Calculated properties

crystal; symmetry; case; functional; remark; result
ordered W0.5Mo0.5Pt2; P4/mmm; uniaxial strain ε = +2.4% along [001]; TPSS; -; "density of states N(E) averaged over approximately EF ± 0.2 eV 0.673 states/eV per atom; uniaxial tensile stress (negative in compression) 7.252 GPa"
PbS2Sn; P4/mmm; -; DFT-r2SCAN; -; formation energy per atom -0.54 eV atom⁻¹
AuInS2; P-4m2; -; DFT-PBEsol; -; volume 23.6 Å³/atom
GeO8Zr3; Pmmm; -; DFT-HSE06; -; frequency of the lowest Γ-point optical mode (negative values denote imaginary frequencies) 70.02 1/cm
Al2As3B2N; C2; -; AFQMC; -; E_coh 4.393 eV atom⁻¹
IrRuSr4; P4/mmm; -; DFT (LDA); doubtful: it includes the strain energy of another functional's geometry; enthalpy of mixing ΔH_mix from the Fm-3m end members Sr2Ir and Sr2Ru -4.894 meV/atom
Mn4Pd3Pt; P4/mmm; -; DFT-PBEsol; "not the ground state; without LO-TO splitting"; highest phonon wavenumber at q = 0 (without LO–TO splitting) 250 1/cm
Ag2Cs2KP2Rb; Pm; -; DFT-PBEsol; -; incompressibility 21 GPa
C15 Co2Zr; -; -; DFT-r2SCAN; -; "density of states N(E) averaged over approximately EF ± 0.2 eV 1.209 states/eV per atom; direction-averaged Drude plasma frequency 3.882 eV; direction-averaged ρλ 8.505 10⁻¹⁶ Ω m²"
Al3As2In3N3Sb; Cm; -; optB88-vdW; doubtful: it includes the strain energy of another functional's geometry; enthalpy of mixing ΔH_mix from the Cm end members In3Al3As5Sb and In3Al3N5Sb 155.4 meV/atom
CaTe3Y2; P-3m1; -; SevenNet-l3i5 (machine-learned potential); -; "second-order elastic constant C44 30.45 GPa; ν_VRH 0.332; longitudinal sound velocity vl (polycrystalline) 3.509 km s⁻¹; polycrystalline transverse sound velocity 1.762 km s⁻¹; Debye temperature (elastic) 188.2 K"
AsCl6MgTl; P312; in the unit cell of MgTlSbCl6; RS-DDH; -; calculated VBM–CBM gap 5.18 eV
AsGaO3; R3m; -; MACE-MPA-0 (machine-learned potential); -; formation energy per atom -1.61 eV atom⁻¹
FSiSr; R-3m; -; DFT-PBEsol; without LO-TO splitting; highest phonon wavenumber at q = 0 (without LO–TO splitting) 409 1/cm
PNO; P32; -; RPA@r2SCAN; -; E − E(I212121) 21.39 meV/atom
L12 CrNi3; -; -; v2-sregTM; -; net spin moment 0.56 Bohr magnetons per atom
Al2Ni; P-62m; in the unit cell of IrAl2; DFT-HSE06; -; density of states N(E) averaged over approximately EF ± 0.2 eV 0.302 states/eV per atom
BaAl3Si; I4mm; -; PBEsol+SOC; -; calculated VBM–CBM gap 0.00 eV
CdS3TeZn3; Cm; uniaxial strain ε = -1.5% along [100]; Stillinger-Weber (force field); -; volume 23.0 Å³/atom
CoLuOP; P4/nmm; +0.75% (001) biaxial strain; r2SCAN+rVV10; -; calculated VBM–CBM gap 0.00 eV
Mg2BeHg3Te6; P3m1; -; DFT-PBEsol; -; "second-order elastic constant C44 12.03 GPa; ν_VRH 0.354; longitudinal sound velocity vl (polycrystalline) 3.107 km s⁻¹; polycrystalline transverse sound velocity 1.478 km s⁻¹; Debye temperature (elastic) 155.7 K"
YCoAl2; Cmcm; -; DFT-HSE06; -; volume 17.5 Å³/atom
Hg2MgS4Sn; I-42m; -; DFT-PBEsol; -; "frequency of the lowest Γ-point optical mode (negative values denote imaginary frequencies) 20.94 1/cm; ε∞ (isotropic average) 7.894; mean long-wavelength refractive index 2.810"
MgZrZn6; P4/mmm; -; PET-OMat-S (machine-learned potential); -; formation energy per atom -0.15 eV atom⁻¹
ScTaMo4; F-43m; -; DFT-r2SCAN; -; "electron-phonon interaction constant lambda 0.294; 300 K electron mean free path 10.77 nm"
AlIn5N6; P-4m2; -; DFT (LDA); -; volume 14.3 Å³/atom
Al4N3P; Pm; -; DFT (LDA); doubtful: it includes the strain energy of another functional's geometry; formation energy per atom -1.34 eV atom⁻¹
Li2O3Sn; Cmmm; -; DSH; -; calculated minimum direct band gap 6.045 eV
KBiIn2I5Cl; P1; -; PET-MAD-S 1.6 (machine-learned potential); -; formation energy per atom -0.95 eV atom⁻¹
NaIrS2; P-3m1; -; GAM; -; formation energy per atom -0.46 eV atom⁻¹
Cu2Sr2Zn; Immm; -; PET-OMAD-S (machine-learned potential); -; frequency of the lowest Γ-point optical mode (negative values denote imaginary frequencies) 80.36 1/cm
Ga2GeMgO6; R3; -; r2SCAN+D3(BJ); -; formation energy per atom -2.24 eV atom⁻¹